formula & symmetry & method & result \\
\hline
F$_{32}$OPb$_{8}$Y$_{6}$ & R$\bar{3}$ & r²SCAN shifted to the HSE06 gap & RI (long-wavelength limit) 1.74; high-frequency relative permittivity 3.03; index of refraction at 589 nm 1.77; long-wavelength Δn 0.005; refractive-index anisotropy at 589 nm 0.006; Abbe value 41 \\
FeCrV4O12 & C2 & r²SCAN+U shifted to the HSE06 gap & RI (long-wavelength limit) 2.21; high-frequency relative permittivity 4.90; index of refraction at 589 nm 2.39; long-wavelength Δn 0.081; refractive-index anisotropy at 589 nm 0.112; lowest photon energy with direct absorption coefficient α$_{dir}$ ≥ 1 μm⁻¹ 2.46 eV \\
C$_{16}$H$_{14}$CdN$_{6}$S$_{4}$ & P$\bar{1}$ & r²SCAN+rVV10 shifted to the HSE06 gap & RI (long-wavelength limit) 1.83; high-frequency relative permittivity 3.34; index of refraction at 589 nm 1.88; long-wavelength Δn 0.273; refractive-index anisotropy at 589 nm 0.301; Abbe value 22 \\
CoCu$_{2}$S$_{4}$Sn & I$\bar{4}$2m & r²SCAN shifted to the HSE06 gap & RI (long-wavelength limit) 3.01; high-frequency relative permittivity 9.05; index of refraction at 589 nm 3.94; long-wavelength Δn 0.110; refractive-index anisotropy at 589 nm 0.906; lowest photon energy with direct absorption coefficient α$_{dir}$ ≥ 1 μm⁻¹ 1.59 eV \\
Li3FeV(PO4)2(OH)2 & P1 & r²SCAN+U shifted to the HSE06 gap & RI (long-wavelength limit) 1.72; high-frequency relative permittivity 2.96; index of refraction at 589 nm 1.75; long-wavelength Δn 0.065; refractive-index anisotropy at 589 nm 0.094; lowest photon energy with direct absorption coefficient α$_{dir}$ ≥ 1 μm⁻¹ 3.43 eV \\
Cl$_{6}$HgNpRb$_{2}$ & R$\bar{3}$ & r²SCAN+rVV10 shifted to the HSE06 gap & RI (long-wavelength limit) 1.82; high-frequency relative permittivity 3.32; index of refraction at 589 nm 2.02; long-wavelength Δn 0.027; refractive-index anisotropy at 589 nm 0.090; lowest photon energy with direct absorption coefficient α$_{dir}$ ≥ 1 μm⁻¹ 2.22 eV \\
glaserite-type K$_{3}$Mo$_{2}$NaO$_{8}$ & P$\bar{3}$m1 & r²SCAN shifted to the HSE06 gap & RI (long-wavelength limit) 1.77; high-frequency relative permittivity 3.14; index of refraction at 589 nm 1.80; long-wavelength Δn 0.041; refractive-index anisotropy at 589 nm 0.044; Abbe value 35 \\
AgFPoSr & P4/nmm & r²SCAN shifted to the HSE06 gap & RI (long-wavelength limit) 2.67; high-frequency relative permittivity 7.14; index of refraction at 589 nm 2.93; long-wavelength Δn 0.084; refractive-index anisotropy at 589 nm 0.065; lowest photon energy with direct absorption coefficient α$_{dir}$ ≥ 1 μm⁻¹ 1.32 eV \\
KTl2CrF6 & Fm-3m & r²SCAN+U shifted to the HSE06 gap & RI (long-wavelength limit) 1.69; high-frequency relative permittivity 2.85; index of refraction at 589 nm 1.71; Abbe value 43; lowest photon energy with direct absorption coefficient α$_{dir}$ ≥ 1 μm⁻¹ 5.42 eV; calculated absorption onset energy minus bandgap 0.80 eV \\
As$_{2}$Br$_{3}$Ca$_{6}$P & C2/m & r²SCAN+rVV10 shifted to the HSE06 gap & RI (long-wavelength limit) 2.35; high-frequency relative permittivity 5.52; index of refraction at 589 nm 2.62; long-wavelength Δn 0.046; refractive-index anisotropy at 589 nm 0.147; lowest photon energy with direct absorption coefficient α$_{dir}$ ≥ 1 μm⁻¹ 2.40 eV \\
Rb2Hg3Te2 & C2/m & r²SCAN+rVV10 shifted to the HSE06 gap & RI (long-wavelength limit) 3.28; high-frequency relative permittivity 10.8; index of refraction at 589 nm 3.69; long-wavelength Δn 0.379; refractive-index anisotropy at 589 nm 1.161; lowest photon energy with direct absorption coefficient α$_{dir}$ ≥ 1 μm⁻¹ 0.82 eV \\
Cl$_{8}$Cu$_{2}$NaNp & P$\bar{1}$ & r²SCAN+rVV10 shifted to the HSE06 gap & RI (long-wavelength limit) 2.12; high-frequency relative permittivity 4.48; index of refraction at 589 nm 1.84; long-wavelength Δn 0.487; refractive-index anisotropy at 589 nm 0.166; lowest photon energy with direct absorption coefficient α$_{dir}$ ≥ 1 μm⁻¹ 1.01 eV \\
F$_{4}$RbTl & Pbcm & r²SCAN shifted to the HSE06 gap & RI (long-wavelength limit) 1.54; high-frequency relative permittivity 2.37; index of refraction at 589 nm 1.56; long-wavelength Δn 0.050; refractive-index anisotropy at 589 nm 0.053; Abbe value 43 \\
AsKPRbZn$_{2}$ & P3m1 & r²SCAN+rVV10 shifted to the HSE06 gap & RI (long-wavelength limit) 2.69; high-frequency relative permittivity 7.25; index of refraction at 589 nm 3.11; long-wavelength Δn 0.726; refractive-index anisotropy at 589 nm 1.088; lowest photon energy with direct absorption coefficient α$_{dir}$ ≥ 1 μm⁻¹ 1.33 eV \\
AuBaLaSe$_{3}$ & P2$_{1}$/m & r²SCAN+rVV10 shifted to the HSE06 gap & RI (long-wavelength limit) 2.63; high-frequency relative permittivity 6.91; index of refraction at 589 nm 2.98; long-wavelength Δn 0.112; refractive-index anisotropy at 589 nm 0.156; lowest photon energy with direct absorption coefficient α$_{dir}$ ≥ 1 μm⁻¹ 1.54 eV \\
CoO$_{2}$S$_{2}$Sr$_{2}$Zn & P3m1 & r²SCAN shifted to the HSE06 gap & RI (long-wavelength limit) 2.02; high-frequency relative permittivity 4.09; index of refraction at 589 nm 2.08; long-wavelength Δn 0.133; refractive-index anisotropy at 589 nm 0.162; Abbe value 23 \\